Computed values

With PBEsol, we obtain for Ru2SrS4O2 (C2) an avg. NN distance at the Sr site (2 neighbors) of 2.433 Å.